compound & symmetry & method & remark & result \\
\hline
tetragonal ordered Ta0.5Nb0.5 & P42/mmc & r2SCAN meta-GGA & - & energy relative to competing phases 51 meV per atom; DOS at E_F 0.96 per eV per atom \\
rhombohedral BiMg16Si7O31F & R3m & r²SCAN0 & - & energy relative to competing phases 73 meV per atom \\
KHf2S4 & P21/m & r2SCAN meta-GGA & - & energy relative to competing phases -27 meV per atom; DOS at E_F 0.32 per eV per atom \\
tetragonal Na2Mg2OS2 & I4/mmm & r²SCAN+rVV10 & - & energy relative to competing phases 37 meV per atom \\
behierite (tantalum borate) & - & r2SCAN meta-GGA & - & energy relative to competing phases -68 meV per atom \\
monoclinic Sr2Zr5N8 & Cm & r2SCAN meta-GGA & - & energy relative to competing phases 41 meV per atom \\
Cu6IrO8 & P-1 & r2SCAN meta-GGA & - & energy relative to competing phases 105 meV per atom; DOS at E_F 0.13 per eV per atom \\
tetragonal BaPdPtTlIn & P4/nmm & r2SCAN meta-GGA & with spin-orbit coupling & energy relative to competing phases 32 meV per atom \\
trigonal Li2Ni4O5 & P-3m1 & r²SCAN+U+rVV10 & - & energy relative to competing phases 10 meV per atom \\
tetragonal Ca3Mg2RuO3 & P4/mmm & r²SCAN+rVV10 & - & energy relative to competing phases 99 meV per atom \\
triclinic Zn7TlInGe7As16 & P1 & HSE06 hybrid DFT & - & energy relative to competing phases 19 meV per atom \\
AlB2-type vanadium diboride & P6/mmm & r2SCAN meta-GGA & - & energy relative to competing phases -61 meV per atom; DOS at E_F 0.39 per eV per atom \\
LaNb2C3 & Immm & r2SCAN meta-GGA & - & energy relative to competing phases 42 meV per atom; DOS at E_F 0.31 per eV per atom \\
orthorhombic Ca4Bi2O & Pnma & r2SCAN meta-GGA & - & energy relative to competing phases -59 meV per atom \\
K5Bi4SbSe2S8 & R-3m & r²SCAN+rVV10 & - & energy relative to competing phases 12 meV per atom \\
tetragonal CsSrRu4As4 & P4/mmm & r2SCAN meta-GGA & - & energy relative to competing phases -9 meV per atom \\
AgCuMgSiTe4 & Pc & r²SCAN+rVV10 & - & energy relative to competing phases 21 meV per atom; E_coh 3.31 eV/atom \\
tetragonal Li8MgNi & P4mm & r2SCAN meta-GGA & - & energy relative to competing phases 34 meV per atom; DOS at E_F 0.44 per eV per atom \\
hexagonal WTeSe & P63mc & r²SCAN+rVV10 & with spin-orbit coupling & energy relative to competing phases 51 meV per atom \\
orthorhombic BiHf23O48 & Imm2 & r2SCAN meta-GGA & - & energy relative to competing phases 56 meV per atom \\
triclinic LiHgAl3Si3O12 & P-1 & r2SCAN meta-GGA & - & energy relative to competing phases 47 meV per atom \\
CsTh6Al7Ge2Si9 & P-6m2 & r2SCAN meta-GGA & - & energy relative to competing phases -6 meV per atom; E_coh 4.94 eV/atom; DOS at E_F 0.41 per eV per atom \\
Cs8Mg32Sb3As21 & P4mm & r2SCAN meta-GGA & - & energy relative to competing phases 6 meV per atom \\
rhombohedral LiCa3CoO6 & R-3c & r2SCAN meta-GGA & - & energy relative to competing phases 3 meV per atom \\